Relaxed structures from a DFT study of Nb on Hf's site next to Si on Hf's site in HfO2 (P21/c)

They can include metastable forms and reference structures, such as a clean host or a free molecule. Learned potentials proposed many of the starting structures, and made any amorphous part.

A periodic cell (Hf46NbO96Si, charge -3, net moment 2 μB), relaxed in HSE06:
144
Lattice="-4.2489 10.3633 -5.2169 4.2489 10.3633 5.2169 11.0918 -5.1816 -5.2374" pbc="T T T"
Nb 7.634 5.387 -8.926
O 6.038 6.547 -7.914
O 6.588 3.793 -7.734
O 6.663 9.034 -7.73
O 8.467 0.859 -7.043
O 8.313 5.917 -7.011
O 3.336 6.032 -7.012
O 8.47 11.25 -7.038
Si 9.718 4.84 -6.895
Hf 5.089 4.974 -6.762
Hf 5.091 10.145 -6.767
Hf 7.279 2.352 -6.329
Hf 7.301 7.537 -6.324
Hf 2.183 7.565 -6.309
O 9.037 8.602 -6.062
O 9.003 -1.718 -6.025
O 3.905 3.462 -6.024
O 8.958 3.486 -6.043
O 3.917 8.637 -6.048
O -1.216 8.68 -5.994
O 10.804 -3.902 -5.36
O 10.835 1.247 -5.356
O 5.723 1.252 -5.353
O 0.624 11.622 -5.38
O 5.735 11.616 -5.351
O 10.834 11.647 -5.355
O 0.627 6.442 -5.325
O 5.728 6.433 -5.322
O 1.109 9.128 -5.191
O 6.208 3.923 -5.112
O 10.981 6.601 -5.142
O 6.224 9.105 -5.127
O 8.053 1.709 -4.454
O 2.958 12.056 -4.459
O 2.934 6.914 -4.426
O 8.037 6.91 -4.42
O -2.161 12.111 -4.415
O 8.039 12.091 -4.427
Hf 9.791 2.841 -4.164
Hf 9.799 7.952 -4.151
Hf 9.766 13.191 -4.159
Hf 9.778 -2.389 -4.145
Hf 4.647 2.82 -4.138
Hf -0.44 8.012 -4.114
Hf 4.651 7.996 -4.145
Hf -0.467 13.175 -4.132
Hf 4.629 13.16 -4.138
Hf 6.886 0.222 -3.724
Hf 11.997 0.233 -3.728
Hf 1.741 5.418 -3.679
Hf 6.872 5.398 -3.706
Hf 11.973 5.395 -3.733
Hf 1.728 10.566 -3.67
Hf 6.881 10.576 -3.711
Hf 11.99 10.583 -3.726
Hf 6.857 15.759 -3.685
O 8.596 -0.871 -3.43
O 3.471 4.329 -3.426
O 8.574 4.306 -3.41
O 3.544 9.532 -3.444
O 8.595 9.515 -3.439
O 3.465 14.667 -3.407
O 8.549 14.665 -3.411
O -1.713 9.391 -3.305
O 5.321 1.336 -2.754
O 10.409 11.67 -2.755
O 0.381 11.866 -2.821
O 10.42 1.347 -2.749
O 0.128 6.468 -2.72
O 5.298 6.526 -2.727
O 10.378 6.497 -2.669
O 0.905 8.864 -2.702
O 5.326 11.707 -2.734
O 5.291 16.889 -2.717
O 5.798 -1.338 -2.537
O 0.676 3.838 -2.485
O 5.77 3.853 -2.503
O 10.86 3.861 -2.452
O 5.817 9.024 -2.506
O 10.9 9.003 -2.516
O 5.767 14.215 -2.485
O 0.679 14.297 -2.462
O 2.527 0.883 -1.831
O 7.625 0.875 -1.839
O 7.595 6.047 -1.813
O 2.486 6.077 -1.818
O 12.735 6.07 -1.841
O 2.548 11.228 -1.817
O 7.618 11.232 -1.813
O 2.523 16.446 -1.823
Hf 9.335 10.137 -1.559
Hf 4.232 -0.215 -1.541
Hf -0.891 4.954 -1.518
Hf 4.197 4.984 -1.53
Hf 9.323 4.97 -1.516
Hf 4.229 10.146 -1.538
Hf -0.894 15.333 -1.509
Hf 4.203 15.325 -1.512
Hf 1.346 2.349 -1.051
Hf 6.434 2.367 -1.091
Hf 11.539 2.383 -1.098
Hf 11.551 7.543 -1.094
Hf 1.275 7.636 -1.102
Hf 6.436 7.555 -1.09
Hf 1.303 12.689 -1.089
Hf 6.446 12.744 -1.092
Hf 1.325 17.939 -1.079
O 3.043 3.48 -0.83
O 8.142 3.465 -0.803
O 13.223 3.502 -0.802
O 3.061 8.645 -0.811
O 8.163 8.633 -0.823
O 3.032 13.836 -0.792
O 4.88 6.435 -0.116
O 9.972 6.435 -0.096
O 4.91 11.615 -0.126
O 0.216 19.429 0.048
O 0.24 3.927 0.119
O 5.36 3.931 0.108
O 10.442 3.924 0.131
O 5.368 9.103 0.102
O 10.465 9.11 0.087
O 0.234 14.349 0.11
O 5.358 14.292 0.116
O 0.377 8.948 0.311
O 2.121 6.85 0.78
O 7.187 6.9 0.793
O 12.277 6.9 0.797
O 2.212 11.971 0.763
O 7.193 12.088 0.798
O 2.083 17.229 0.779
Hf 3.777 7.99 1.076
Hf 8.904 7.986 1.071
Hf 3.79 13.159 1.084
Hf 5.991 5.396 1.535
Hf 6.009 10.579 1.517
O 2.614 4.326 1.817
O 2.63 9.471 1.835
O 7.728 9.487 1.789
O 2.589 14.63 1.822
O 4.442 6.545 2.502
O 4.463 11.688 2.502
O 4.953 9.044 2.705
Hf 3.362 10.146 3.69

A periodic cell (Hf46NbO96Si, charge -2, net moment 1 μB), relaxed in HSE06:
144
Lattice="-4.2489 10.3633 -5.2169 4.2489 10.3633 5.2169 11.0918 -5.1816 -5.2374" pbc="T T T"
Nb 7.703 5.395 -8.89
O 6.089 6.547 -7.902
O 6.634 3.812 -7.732
O 6.661 9.047 -7.733
O 8.499 11.236 -7.081
O 8.482 0.865 -7.042
O 3.356 6.042 -7.025
O 8.47 6.07 -7.032
Hf 5.098 4.975 -6.766
Hf 5.067 10.149 -6.755
Hf 7.313 2.378 -6.326
Hf 2.179 7.549 -6.296
Hf 7.303 7.559 -6.323
O 9.012 -1.719 -6.029
O 3.901 3.48 -6.014
O 9.021 3.455 -6.038
O 3.904 8.638 -6.024
O -1.204 8.65 -6.015
O 9.019 8.66 -6.029
O 10.818 -3.908 -5.369
O 5.747 1.258 -5.352
O 10.846 1.264 -5.35
O 0.73 11.518 -5.396
O 5.754 11.614 -5.352
O 10.86 11.598 -5.356
O 0.634 6.415 -5.327
O 5.736 6.434 -5.322
O 10.827 6.45 -5.302
O 6.228 3.928 -5.136
O 1.109 9.054 -5.089
O 6.211 9.109 -5.116
O 8.052 1.717 -4.432
O 2.955 6.868 -4.421
O 8.037 6.913 -4.426
O 2.962 12.089 -4.426
O 8.072 12.064 -4.449
O -2.225 12.227 -4.417
Hf 9.758 2.826 -4.165
Hf 9.79 13.189 -4.155
Hf 9.778 -2.39 -4.135
Hf 4.662 2.807 -4.149
Hf -0.468 7.996 -4.119
Hf 4.645 7.999 -4.136
Hf 9.763 7.979 -4.136
Hf 4.654 13.171 -4.148
Hf 6.874 0.223 -3.695
Hf 11.953 0.243 -3.72
Hf 1.765 5.387 -3.686
Hf 6.872 5.398 -3.714
Hf 11.981 5.403 -3.71
Hf 1.714 10.632 -3.702
Hf 6.886 10.58 -3.711
Hf 11.983 10.573 -3.715
Hf 6.871 15.756 -3.694
O 8.59 -0.881 -3.422
O 3.45 4.254 -3.356
O 8.597 4.327 -3.435
O -1.621 9.49 -3.411
O 3.465 9.488 -3.419
O 8.588 9.486 -3.409
O 3.49 14.677 -3.425
O 8.575 14.658 -3.417
O 5.304 1.336 -2.754
O 10.415 1.338 -2.748
O 0.191 6.486 -2.72
O 5.303 6.508 -2.719
O 10.418 6.515 -2.716
O 5.336 11.699 -2.742
O 10.423 11.683 -2.749
O 5.31 16.885 -2.726
O 5.793 3.841 -2.563
O 0.261 11.604 -2.592
O 5.787 -1.335 -2.492
O 0.665 3.826 -2.493
O 10.897 3.843 -2.513
O 0.685 8.987 -2.499
O 5.793 9.022 -2.51
O 10.897 9.023 -2.488
O 5.788 14.212 -2.499
O 0.777 14.341 -2.353
O 2.516 0.906 -1.817
O 7.626 0.879 -1.83
O 2.515 6.06 -1.809
O 7.618 6.053 -1.823
O 12.731 6.057 -1.823
O 7.631 11.245 -1.822
O 2.59 11.307 -1.841
O 2.544 16.457 -1.826
Hf -0.877 10.185 -1.554
Hf 4.214 10.155 -1.551
Hf 4.237 -0.219 -1.509
Hf -0.901 4.96 -1.521
Hf 4.276 4.981 -1.524
Hf 9.331 4.955 -1.529
Hf 9.339 10.145 -1.53
Hf -0.849 15.307 -1.513
Hf 4.207 15.332 -1.53
Hf 1.262 2.335 -1.12
Hf 6.4 2.389 -1.057
Hf 11.563 2.361 -1.107
Hf 11.552 7.55 -1.086
Hf 1.332 7.556 -1.095
Hf 6.442 7.552 -1.079
Hf 1.3 12.738 -1.123
Hf 6.446 12.743 -1.094
Hf 1.336 17.922 -1.097
O 8.193 3.438 -0.829
O 13.248 3.474 -0.813
O 8.155 8.644 -0.808
O 3.032 8.669 -0.798
O 3.055 13.833 -0.794
O 2.996 3.526 -0.696
O 9.979 6.43 -0.115
O 4.836 6.485 -0.119
O 4.889 11.62 -0.123
O 5.489 4.043 -0.036
O 0.225 3.941 0.109
O 10.484 3.923 0.104
O 0.244 9.118 0.111
O 5.36 9.115 0.101
O 10.458 9.103 0.116
O 5.367 14.275 0.121
O 0.231 19.427 0.06
O 0.224 14.272 0.161
O 2.069 6.897 0.797
O 7.172 6.89 0.79
O 12.294 6.897 0.795
O 2.077 12.059 0.78
O 7.199 12.067 0.781
O 2.07 17.245 0.796
Si 3.219 2.988 0.899
Hf 3.793 7.992 1.08
Hf 8.883 7.978 1.085
Hf 3.776 13.163 1.06
Hf 5.968 5.334 1.513
Hf 6.018 10.576 1.508
O 2.61 4.273 1.776
O 2.6 9.48 1.821
O 7.723 9.489 1.796
O 2.605 14.654 1.817
O 4.43 6.531 2.489
O 4.433 11.679 2.481
O 4.933 9.037 2.699
Hf 3.358 10.127 3.7

A periodic cell (Hf46NbO96Si, charge -1, net moment 2 μB), relaxed in HSE06:
144
Lattice="-4.2489 10.3633 -5.2169 4.2489 10.3633 5.2169 11.0918 -5.1816 -5.2374" pbc="T T T"
Nb 7.619 5.382 -8.843
O 5.866 6.321 -7.816
O 6.629 8.918 -7.726
O 6.335 3.925 -7.598
Si 4.819 4.907 -7.246
O 3.443 5.961 -7.084
O 8.479 0.887 -7.044
O 8.449 6.068 -7.04
O 8.463 11.211 -7.041
Hf 5.086 10.117 -6.76
Hf 7.254 2.433 -6.29
Hf 2.237 7.519 -6.312
Hf 7.235 7.467 -6.266
O 4.105 3.684 -6.183
O 9.014 -1.725 -6.012
O 9.01 3.468 -6.035
O 3.924 8.608 -6.033
O 8.992 8.635 -6.018
O -1.204 8.658 -6.037
O 10.868 1.25 -5.357
O 5.74 1.254 -5.355
O 10.863 6.437 -5.357
O 10.788 -3.933 -5.324
O 0.637 6.431 -5.348
O 0.632 11.605 -5.344
O 5.732 11.621 -5.35
O 10.836 11.605 -5.344
O 5.77 6.45 -5.197
O 1.125 9.088 -5.119
O 6.214 9.118 -5.111
O 6.402 3.789 -4.915
O 8.093 1.663 -4.45
O 2.933 6.899 -4.426
O 8.097 6.864 -4.415
O -2.174 12.061 -4.438
O 2.933 12.083 -4.42
O 8.047 12.086 -4.447
Hf 9.764 2.798 -4.161
Hf 4.728 2.892 -4.162
Hf 9.76 7.989 -4.159
Hf 4.639 13.162 -4.153
Hf 9.772 13.154 -4.17
Hf 9.753 -2.448 -4.118
Hf 4.681 7.943 -4.131
Hf -0.475 8.007 -4.137
Hf -0.5 13.136 -4.134
Hf 6.769 15.784 -3.772
Hf 6.888 0.217 -3.709
Hf 11.988 0.193 -3.722
Hf 1.758 5.397 -3.691
Hf 6.856 5.39 -3.697
Hf 11.988 5.394 -3.718
Hf 1.772 10.561 -3.699
Hf 6.872 10.581 -3.715
Hf 11.999 10.588 -3.704
O 8.503 14.689 -3.508
O 8.582 -0.904 -3.412
O 3.485 4.325 -3.415
O 8.619 4.308 -3.414
O -1.679 9.457 -3.389
O 3.496 9.499 -3.414
O 8.592 9.501 -3.421
O 3.48 14.681 -3.424
O 5.334 1.371 -2.75
O 10.448 11.728 -2.751
O 10.419 1.297 -2.748
O 0.189 6.526 -2.73
O 5.287 6.529 -2.657
O 10.434 6.514 -2.74
O 0.201 11.688 -2.724
O 5.335 11.722 -2.729
O 5.325 16.892 -2.727
O 5.786 -1.341 -2.5
O 0.67 3.847 -2.492
O 10.913 3.826 -2.523
O 0.673 9.038 -2.504
O 5.809 9.041 -2.498
O 10.899 9.039 -2.509
O 0.669 14.208 -2.481
O 5.783 14.234 -2.525
O 5.762 3.877 -2.444
O 2.539 0.914 -1.865
O 7.618 0.855 -1.807
O 2.495 6.063 -1.808
O 7.621 6.064 -1.803
O 12.733 6.051 -1.826
O 2.521 11.245 -1.815
O 7.66 11.295 -1.849
O 2.505 16.418 -1.813
Hf 9.323 4.959 -1.563
Hf 4.23 -0.213 -1.537
Hf -0.911 4.963 -1.511
Hf 4.207 4.971 -1.499
Hf -0.923 10.151 -1.549
Hf 4.237 10.159 -1.533
Hf 9.346 10.156 -1.54
Hf -0.914 15.299 -1.506
Hf 4.209 15.331 -1.523
Hf 6.43 2.374 -1.094
Hf 11.549 2.359 -1.12
Hf 1.325 7.564 -1.088
Hf 6.438 7.558 -1.079
Hf 11.557 7.561 -1.111
Hf 1.328 12.733 -1.086
Hf 6.52 12.807 -1.13
Hf 1.314 17.933 -1.089
Hf 1.324 2.348 -1.043
O 3.019 3.474 -0.792
O 8.148 3.456 -0.819
O 13.251 3.458 -0.835
O 3.051 8.654 -0.802
O 8.15 8.674 -0.809
O 3.049 13.833 -0.795
O 4.873 6.441 -0.085
O 9.948 6.453 -0.144
O 4.932 11.659 -0.142
O 0.222 3.907 0.133
O 5.34 3.917 0.13
O 10.445 3.93 0.074
O 0.237 9.105 0.103
O 5.356 9.131 0.109
O 10.465 9.11 0.098
O 0.246 14.281 0.119
O 5.38 14.295 0.097
O 0.218 19.411 0.093
O 7.252 12.153 0.707
O 2.072 6.893 0.805
O 7.181 6.915 0.811
O 12.241 6.903 0.779
O 2.093 12.069 0.796
O 2.081 17.248 0.776
Hf 3.793 7.998 1.089
Hf 8.895 8.014 1.072
Hf 3.805 13.172 1.084
Hf 5.992 5.393 1.532
Hf 6.043 10.636 1.487
O 2.611 4.304 1.817
O 2.61 9.486 1.812
O 7.742 9.532 1.775
O 2.61 14.659 1.816
O 4.434 6.526 2.51
O 4.451 11.692 2.491
O 4.942 9.048 2.703
Hf 3.362 10.135 3.702

A periodic cell (Hf46NbO96Si, net moment 1 μB), relaxed in HSE06:
144
Lattice="-4.2489 10.3633 -5.2169 4.2489 10.3633 5.2169 11.0918 -5.1816 -5.2374" pbc="T T T"
O 5.911 6.681 -7.866
O 6.69 9.07 -7.748
O 6.52 3.744 -7.599
O 8.318 5.918 -7.387
O 8.498 0.913 -7.066
O 3.304 6.029 -7.015
O 8.514 11.264 -7.034
Hf 5.086 4.988 -6.759
Hf 5.104 10.145 -6.762
Hf 7.248 7.524 -6.409
Hf 7.285 2.364 -6.296
Hf 2.207 7.564 -6.317
O 9.024 8.586 -6.111
O 8.966 -1.631 -5.978
O 3.887 3.486 -5.993
O 9.002 3.502 -6.029
O -1.179 8.644 -6.02
O 3.906 8.658 -6.008
O 10.674 -3.652 -5.542
O 10.85 1.28 -5.352
O 10.844 6.433 -5.391
O 5.798 11.634 -5.354
O 5.738 1.245 -5.342
O 0.628 6.439 -5.341
O 5.738 6.434 -5.31
O 0.626 11.619 -5.335
O 10.899 11.715 -5.348
O 6.211 3.917 -5.056
O 1.12 9.106 -5.099
O 6.235 9.086 -5.14
O -3.85 9.586 -4.744
O 8.106 6.778 -4.593
O -2.23 11.863 -4.49
O 8.068 1.705 -4.418
O 2.936 6.894 -4.414
O 2.951 12.066 -4.432
O 8.1 12.114 -4.405
Hf -0.403 7.937 -4.158
Hf 9.74 7.968 -4.192
Hf 4.667 13.173 -4.151
Nb 9.793 -2.401 -4.147
Hf 4.654 2.801 -4.136
Hf 9.77 2.804 -4.133
Hf 4.657 7.984 -4.139
Hf -0.478 13.156 -4.135
Hf 9.814 13.249 -4.058
Si -2.83 10.506 -3.757
Hf 6.901 0.196 -3.699
Hf 11.969 0.214 -3.721
Hf 1.773 5.384 -3.697
Hf 6.874 5.391 -3.706
Hf 11.99 5.404 -3.713
Hf 1.764 10.582 -3.706
Hf 6.891 10.592 -3.726
Hf 11.982 10.591 -3.71
Hf 6.877 15.789 -3.71
O -1.569 9.503 -3.464
O 8.603 -0.89 -3.392
O 3.455 4.271 -3.374
O 8.59 4.285 -3.397
O 8.564 9.441 -3.444
O 3.459 9.476 -3.4
O 3.467 14.654 -3.414
O 8.549 14.677 -3.401
O 10.408 6.514 -2.771
O 5.311 11.686 -2.754
O 5.325 1.326 -2.73
O 10.446 1.354 -2.729
O 0.216 6.508 -2.728
O 5.302 6.506 -2.72
O 10.416 11.649 -2.749
O 0.161 11.685 -2.735
O 5.28 16.882 -2.742
O 5.786 -1.333 -2.504
O 0.653 3.847 -2.518
O 5.778 3.847 -2.471
O 10.935 3.86 -2.495
O 0.641 9.028 -2.474
O 5.782 9.031 -2.506
O 10.894 9.027 -2.523
O 0.663 14.202 -2.51
O 5.776 14.198 -2.516
O 7.645 6.098 -1.858
O 2.518 0.9 -1.849
O 7.638 0.877 -1.814
O 2.505 6.046 -1.8
O 12.713 6.085 -1.847
O 2.496 11.247 -1.825
O 7.631 11.24 -1.848
O 2.517 16.421 -1.834
Hf 4.219 -0.205 -1.541
Hf 4.207 4.944 -1.506
Hf -0.907 4.969 -1.508
Hf 9.347 4.974 -1.542
Hf -0.885 10.13 -1.507
Hf 4.22 10.148 -1.531
Hf 9.337 10.137 -1.547
Hf -0.899 15.333 -1.526
Hf 4.246 15.319 -1.548
Hf 1.272 2.378 -1.123
Hf 6.453 2.367 -1.097
Hf 11.627 2.409 -1.07
Hf 1.34 7.55 -1.075
Hf 6.431 7.551 -1.094
Hf 11.555 7.584 -1.091
Hf 1.325 12.744 -1.103
Hf 6.459 12.735 -1.106
Hf 1.395 17.888 -1.11
O 8.151 3.486 -0.799
O 3.036 8.661 -0.78
O 8.133 8.662 -0.805
O 3.025 13.851 -0.809
O 3.007 3.447 -0.748
O 13.41 3.515 -0.744
O 4.872 6.422 -0.116
O 9.982 6.454 -0.142
O 4.876 11.625 -0.147
O 5.328 3.896 0.128
O 10.483 3.937 0.096
O 0.269 3.963 0.09
O 0.235 9.114 0.117
O 5.34 9.095 0.138
O 10.452 9.11 0.098
O 0.204 14.317 0.1
O 5.349 14.291 0.096
O 2.076 6.906 0.811
O 7.187 6.878 0.776
O 12.294 6.905 0.775
O 2.057 12.092 0.778
O 7.197 12.051 0.765
O 2.1 17.273 0.793
Hf 3.773 8.008 1.124
Hf 8.895 7.988 1.068
Hf 3.779 13.182 1.061
Hf 6.004 5.385 1.498
Hf 6.018 10.582 1.51
O 2.595 4.28 1.813
O 2.62 9.516 1.839
O 7.711 9.466 1.814
O 2.593 14.66 1.82
O 4.459 11.695 2.436
O 4.456 6.505 2.485
O 4.908 9.042 2.83
Hf 3.362 10.268 3.743

A periodic cell (Hf46NbO96Si, charge +2, net moment 1 μB), relaxed in HSE06:
144
Lattice="-4.2489 10.3633 -5.2169 4.2489 10.3633 5.2169 11.0918 -5.1816 -5.2374" pbc="T T T"
O 7.189 4.677 -9.978
O 5.947 6.711 -7.975
O 6.638 9.078 -7.73
O 6.526 3.728 -7.635
O 8.32 5.955 -7.342
O 8.486 0.866 -7.04
O 3.334 6.04 -7.023
O 8.502 11.256 -7.025
Hf 5.085 4.956 -6.764
Hf 5.101 10.175 -6.715
Hf 7.263 7.551 -6.373
Hf 7.286 2.361 -6.304
Hf 2.206 7.559 -6.313
O 9.013 8.604 -6.09
O 9.042 -1.747 -5.987
O 3.895 3.48 -6.004
O 9.007 3.481 -6.042
O -1.191 8.64 -6.02
O 3.913 8.661 -6.026
O 10.628 -3.736 -5.472
O 5.748 6.432 -5.359
O 10.841 6.427 -5.38
O 5.733 1.243 -5.331
O 10.869 1.235 -5.341
O 0.62 6.441 -5.33
O 0.62 11.623 -5.332
O 5.789 11.624 -5.337
O 10.897 11.732 -5.348
O 6.216 3.911 -5.074
O 1.114 9.105 -5.102
O 6.233 9.089 -5.124
O 8.1 6.796 -4.572
O -2.244 11.958 -4.45
O 8.07 1.685 -4.422
O 2.937 6.892 -4.422
O 2.953 12.057 -4.438
O 8.073 12.112 -4.381
Hf -0.417 7.946 -4.153
Hf 9.745 7.973 -4.18
Nb 9.715 -2.336 -4.064
Hf 4.648 2.81 -4.133
Hf 9.763 2.794 -4.134
Hf 4.65 7.98 -4.14
Hf -0.45 13.171 -4.12
Hf 4.664 13.167 -4.139
Hf 9.76 13.198 -4.053
Hf 6.845 0.225 -3.712
Hf 11.984 0.222 -3.697
Hf 1.769 5.391 -3.693
Hf 6.881 5.384 -3.714
Hf 11.97 5.396 -3.721
Si -2.813 10.605 -3.708
Hf 1.765 10.579 -3.703
Hf 6.879 10.573 -3.692
Hf 11.985 10.584 -3.708
Hf 6.867 15.773 -3.69
O -1.599 9.539 -3.475
O 8.614 -0.912 -3.438
O 3.455 4.278 -3.38
O 8.597 4.28 -3.403
O 8.569 9.444 -3.429
O 3.463 9.472 -3.402
O 3.478 14.644 -3.405
O 8.554 14.692 -3.418
O 10.408 6.51 -2.76
O 5.315 1.327 -2.729
O 10.434 1.347 -2.717
O 0.201 6.503 -2.719
O 5.312 6.502 -2.739
O 10.414 11.629 -2.743
O 0.156 11.685 -2.73
O 5.308 11.691 -2.73
O 5.29 16.88 -2.728
O 5.798 -1.33 -2.508
O 0.667 3.848 -2.471
O 5.782 3.843 -2.482
O 10.934 3.85 -2.494
O 0.624 9.023 -2.48
O 5.782 9.028 -2.498
O 10.907 9.011 -2.518
O 0.669 14.197 -2.509
O 5.797 14.209 -2.508
O 7.646 6.083 -1.853
O 2.521 0.897 -1.826
O 7.635 0.867 -1.837
O 2.51 6.052 -1.807
O 12.702 6.055 -1.831
O 2.489 11.237 -1.818
O 7.627 11.228 -1.823
O 2.527 16.393 -1.831
Hf 4.229 -0.217 -1.529
Hf -0.905 4.966 -1.511
Hf 4.22 4.96 -1.523
Hf 9.344 4.964 -1.537
Hf -0.879 10.125 -1.499
Hf 4.215 10.143 -1.521
Hf 9.337 10.131 -1.54
Hf -0.892 15.338 -1.524
Hf 4.255 15.306 -1.53
Hf 1.336 2.381 -1.122
Hf 6.455 2.366 -1.096
Hf 11.604 2.405 -1.069
Hf 1.34 7.544 -1.075
Hf 6.445 7.549 -1.096
Hf 11.54 7.574 -1.109
Hf 1.33 12.738 -1.095
Hf 6.451 12.726 -1.09
Hf 1.417 17.848 -1.135
O 3.002 3.466 -0.752
O 8.157 3.473 -0.798
O 3.037 8.649 -0.782
O 8.155 8.643 -0.798
O 3.033 13.836 -0.797
O 13.417 3.474 -0.746
O 4.882 6.427 -0.124
O 10.026 6.443 -0.123
O 4.87 11.616 -0.119
O 5.335 3.9 0.117
O 10.485 3.926 0.103
O 0.229 9.102 0.116
O 5.349 9.093 0.142
O 10.478 9.105 0.098
O 0.204 14.323 0.102
O 5.35 14.284 0.114
O 0.179 3.874 0.196
O 2.08 6.896 0.811
O 7.198 6.873 0.783
O 12.327 6.975 0.829
O 2.052 12.088 0.797
O 7.19 12.058 0.783
O 2.076 17.294 0.804
Hf 3.789 7.982 1.103
Hf 8.899 7.984 1.077
Hf 3.777 13.17 1.074
Hf 6.02 5.372 1.49
Hf 6.02 10.576 1.518
O 2.593 4.28 1.825
O 2.613 9.499 1.822
O 7.716 9.469 1.819
O 2.605 14.664 1.825
O 4.466 6.484 2.478
O 4.452 11.698 2.487
O 4.905 9.017 2.827
Hf 3.324 10.196 3.669

A periodic cell (Hf46NbO96Si, charge +1), relaxed in HSE06:
144
Lattice="-4.2489 10.3633 -5.2169 4.2489 10.3633 5.2169 11.0918 -5.1816 -5.2374" pbc="T T T"
O 5.924 6.696 -7.967
O 6.666 9.053 -7.761
O 6.518 3.747 -7.607
O 8.298 5.918 -7.383
O 8.498 0.921 -7.077
O 3.324 6.045 -7.032
O 8.505 11.258 -7.03
Hf 5.074 4.967 -6.758
Hf 5.114 10.152 -6.749
Hf 7.268 7.527 -6.402
Hf 7.284 2.367 -6.3
Hf 2.205 7.565 -6.318
O 9.015 8.59 -6.106
O 8.949 -1.622 -5.976
O 3.884 3.49 -5.997
O 8.998 3.502 -6.025
O -1.181 8.648 -6.02
O 3.91 8.663 -6.023
O 10.628 -3.623 -5.503
O 10.865 1.267 -5.353
O 5.747 6.434 -5.356
O 10.841 6.434 -5.39
O 5.793 11.627 -5.352
O 10.895 11.72 -5.35
O 5.738 1.243 -5.338
O 0.628 6.44 -5.341
O 0.623 11.621 -5.34
O 6.206 3.913 -5.058
O 1.12 9.105 -5.103
O 6.239 9.088 -5.145
O -3.861 9.603 -4.756
O 8.104 6.781 -4.591
O -2.25 11.868 -4.482
O 8.078 1.683 -4.43
O 2.944 6.887 -4.426
O 2.956 12.055 -4.445
O 8.093 12.121 -4.399
Hf -0.407 7.939 -4.158
Hf 9.742 7.97 -4.19
Nb 9.769 -2.393 -4.135
Hf 4.648 2.803 -4.13
Hf 9.769 2.803 -4.135
Hf 4.656 7.985 -4.146
Hf -0.477 13.157 -4.133
Hf 4.662 13.173 -4.148
Hf 9.811 13.243 -4.064
Si -2.84 10.503 -3.753
Hf 6.879 0.204 -3.717
Hf 11.982 0.231 -3.709
Hf 1.771 5.388 -3.694
Hf 6.876 5.387 -3.711
Hf 11.988 5.4 -3.71
Hf 1.763 10.58 -3.707
Hf 6.889 10.592 -3.719
Hf 11.979 10.597 -3.717
Hf 6.87 15.782 -3.701
O -1.58 9.502 -3.46
O 8.63 -0.933 -3.442
O 3.448 4.266 -3.37
O 8.587 4.277 -3.395
O 8.563 9.445 -3.443
O 3.458 9.469 -3.401
O 3.465 14.647 -3.409
O 8.555 14.695 -3.416
O 10.407 6.516 -2.769
O 5.33 1.323 -2.737
O 10.441 1.345 -2.729
O 0.213 6.51 -2.729
O 5.308 6.503 -2.739
O 10.414 11.65 -2.749
O 0.155 11.683 -2.737
O 5.31 11.695 -2.745
O 5.286 16.884 -2.74
O 5.795 -1.33 -2.511
O 5.775 3.843 -2.472
O 0.646 3.852 -2.485
O 10.93 3.856 -2.494
O 0.637 9.03 -2.475
O 5.78 9.033 -2.508
O 10.893 9.027 -2.528
O 0.66 14.2 -2.512
O 5.787 14.216 -2.514
O 7.648 6.095 -1.861
O 2.516 0.908 -1.843
O 7.648 0.864 -1.842
O 2.51 6.057 -1.806
O 12.702 6.078 -1.826
O 7.627 11.241 -1.842
O 2.496 11.25 -1.829
O 2.518 16.423 -1.84
Hf 4.219 -0.207 -1.54
Hf 4.205 4.944 -1.507
Hf -0.921 4.979 -1.512
Hf 9.347 4.972 -1.541
Hf -0.885 10.129 -1.506
Hf 4.218 10.148 -1.53
Hf 9.33 10.14 -1.55
Hf -0.894 15.336 -1.527
Hf 4.239 15.319 -1.541
Hf 1.272 2.369 -1.114
Hf 6.459 2.36 -1.102
Hf 11.623 2.411 -1.065
Hf 6.433 7.549 -1.1
Hf 1.342 7.554 -1.077
Hf 11.546 7.597 -1.112
Hf 1.325 12.742 -1.102
Hf 6.448 12.733 -1.1
Hf 1.396 17.888 -1.116
O 8.152 3.483 -0.8
O 3.033 8.669 -0.772
O 8.139 8.656 -0.806
O 3.023 13.851 -0.8
O 2.977 3.464 -0.736
O 13.407 3.508 -0.748
O 4.876 6.423 -0.123
O 10.021 6.452 -0.129
O 4.87 11.623 -0.135
O 5.321 3.892 0.123
O 10.481 3.934 0.101
O 0.232 9.113 0.119
O 5.345 9.095 0.139
O 10.455 9.107 0.097
O 0.199 14.321 0.097
O 5.345 14.288 0.107
O 0.186 3.933 0.165
O 2.08 6.909 0.813
O 7.195 6.87 0.769
O 12.339 6.96 0.8
O 2.053 12.092 0.786
O 7.194 12.051 0.766
O 2.098 17.274 0.786
Hf 3.777 8.013 1.124
Hf 8.89 7.989 1.069
Hf 3.773 13.182 1.071
Hf 6.004 5.383 1.494
Hf 6.014 10.582 1.514
O 2.586 4.274 1.821
O 7.71 9.469 1.816
O 2.588 14.662 1.823
O 2.62 9.519 1.851
O 4.455 6.502 2.482
O 4.453 11.696 2.462
O 4.905 9.045 2.83
Hf 3.353 10.264 3.749
